Compound & Case & Method & Remark & Result \\
\hline
otherwise bare Si(001)-2×1 & band of the Si-Cl stretch of Cl bonded to Si (mixed with the motion of the slab's own bonds; one mode per cell) at the reacting site before the step Cl* + H* → HCl(g) (at neighbouring atoms of two dimers in one row (Si-Cl and Sn-H)), 2.4 nm² surface cell & rev-vdW-DF2 & - & ω$_{harm}$ 508 cm^-1 \\
a-SiO$_2$ (4.1 OH/nm²) & band of the Si-O stretch of O bonded to two Si (mixed with the O-Si stretch of SiH3 bonded to O; one mode per cell) at the reacting site after the step O-H* + SiH3(NiPr2) → O-SiH3* + HNiPr2, 1.5 nm² surface cell & r2SCAN+rVV10 & such values missed their lab check in r2SCAN+rVV10; one small patch, and a learned potential made the glass; the product may have lower forms & ω$_{harm}$ 1121 cm^-1; harmonic frequency ω of the deuterated analog (D for H) 1111 cm^-1 \\